Computed values

compound & symmetry & system & method & calculated band gap E$_{g}$ [eV] \\
\hline
CaGeO3 & R-3 & (11-20) surface, 10.3 Å film & LDA & 3.09 \\
RbVBr3 & - & (10-10) film, about 13 Å thick & HSE06 & 3.09 \\